Calculated properties

RPBE//r2SCAN+rVV10 predicts that H2O adsorbed on a full inhibitor layer of butanal (bound by butanal → C4H7O* + ½ H2; 5.9 per nm²) on bare (110) face of molybdenum (in-plane cell area 1.54 nm²) (remark: r2SCAN+rVV10 missed its lab check on layers' densities and losses; the reference surface relaxed to a lower form) has a molecular adsorption energy (negative if bound) of 0.54 eV.

optB88-vdW//rev-vdW-DF2 predicts that the reaction acac* + HCOOH* → Hacac* + HCOO* on Ru(10-15) (Hacac: acetylacetone (enol), acac: acetylacetonate) (remark: not checked against measurements) has a reaction energy (each species adsorbed separately) of -0.69 eV.

HSE06 predicts that Zn on Ge's site in rutile GeO2 in P42/mnm (in its lowest form at each charge) (remark: not checked against measurements) has a change in formation energy at a hydrostatic volume change of -1.5% (charge -2, Fermi level at the valence band top) of 191 meV, a change in formation energy at a hydrostatic volume change of +1.5% (charge -2, Fermi level at the valence band top) of -188 meV, a change in formation energy at -2% biaxial strain in the (001) plane (charge -2, Fermi level at the valence band top) of 341 meV, a change in formation energy at +2% biaxial strain in the (001) plane (charge -2, Fermi level at the valence band top) of -284 meV, a change in formation energy at -1% strain under uniaxial stress along [100] (charge -2, Fermi level at the valence band top) of 55 meV and a change in formation energy at +1% strain under uniaxial stress along [100] (charge -2, Fermi level at the valence band top) of -33 meV.

transition-state theory on r2SCAN+rVV10 gives the reaction O-H* + HfCl4 → O-HfCl3* + HCl at a full inhibitor layer of butanoic acid (bound by nPrCOOH + OH* → C4H7O2* + H2O; 3.4 per nm²) on amorphous SiO2 film surface with an areal OH density of 4.1/nm² (1.45 nm² surface unit cell, gas-phase pressure of 10 Pa) (remark: not checked against measurements; from a constrained structure, not a true saddle; one patch of a glass that a learned potential made; the slab has a lower form; with estimated vibrations) a log10 of the prefactor of the reaction from the adsorbed state in s⁻¹ (250 °C) of 13.1 and a log10 of the rate constant of the reaction from the adsorbed state in s⁻¹ (250 °C) of -5.9.

HSE06-D3(BJ)//r2SCAN+rVV10 with a ωB97M-V cluster correction gives the etch step (*Si)2SiBr2 + HBr(g) → (*Si)SiBr3 + *SiH (HBr breaking the Si-Si back bond; once the site has reacted with 1 HBr) on silicon (100) surface in the 2×1 reconstruction with one hydrogen atom at each end of every dimer (A_cell = 1.18 nm²) (remark: r2SCAN+rVV10 missed its lab check on barriers) an activation barrier (from the adsorbed state) of 1.52 eV, a transition-state energy (relative to the separated reactants) of 1.33 eV and a reverse barrier of 1.95 eV.

rev-vdW-DF2//r2SCAN+rVV10 predicts that trimethylamine adsorbed on clean (100) surface of TiN (in-plane cell area 1.16 nm²) (remark: not checked against measurements) has a molecular adsorption energy (negative if bound) of -0.97 eV.

r2SCAN ΔSCF gives an O atom (neighbours Zn at 1.87 Å (which has 3 O), Zn at 1.95 Å (4 O), Ga at 2.04 Å (3 O); 2.96 Å from the defect) at an O vacancy (charge 0; the missing O was bonded to 1 In and 2 Ga; nearest metals Ga at 1.5 Å, In at 1.9 Å, Ga at 2.7 Å, Zn at 3.2 Å and Zn at 3.3 Å) in low-density amorphous InGaZnO4 (4.75 g/cm³) (remark: not checked against measurements; a learned potential made the glass) a core-level O 1s binding-energy shift (relative to its element's mean in the defect-free film) of -0.05 eV.

RPBE//rev-vdW-DF2 predicts that the dissociation of adsorbed AlH2Cl into adsorbed AlHCl and H on the Al/Ir-terminated IrAl(110) surface (remark: a bond is so stretched that an adsorbate may be little more than its pieces) has an activation barrier from the adsorbed reactant of 0.10 eV.

a collision-limit estimate on ωB97M(2)//PBE0-D3(BJ) gives the gas-phase reaction Pb(OiPr)2 → Pb(OiPr) + OiPr (remark: not checked against measurements) a log10 of an upper bound on the high-pressure rate constant in s⁻¹ (200 °C) of -12.3, a log10 of an upper bound on the high-pressure rate constant in s⁻¹ (300 °C) of -6.7 and a log10 of an upper bound on the high-pressure rate constant in s⁻¹ (400 °C) of -2.7.

r2SCAN on r2SCAN+rVV10 geometries predicts that a vacancy of O at the 180° domain wall on (11-20) in R3c LiNbO3 (the Y wall, charge +2, defect at (0.625, 0.875, 0.25) of the non-polar parent's rhombohedral cell, one defect per 82 Å² of wall) (remark: not checked against measurements; uncorrected for its images' field, which can attract the wall) has a barrier for the wall to step through the defect (easier direction) of 0.157 eV, a barrier for the wall to step through the defect (harder direction) of 0.302 eV, a highest overall climb for the wall to pass the defect (easier direction) of 0.403 eV and a highest overall climb for the wall to pass the defect (harder direction) of 0.427 eV.

PBEsol at r2SCAN's lattice predicts that a vacancy of Zn next to interstitial H in wurtzite ZnO in P63mc (charge -1, Cs symmetry, local vibrational mode: the highest of 5 found about its light atoms, mainly a stretch of O-H) (remark: further local modes may be missing) has a harmonic wavenumber of 3332 cm-1.

ωB97X-D3(BJ) gives gaseous SnMe3(OH) (name: hydroxotrimethyltin) a zero-point energy of 3.301 eV.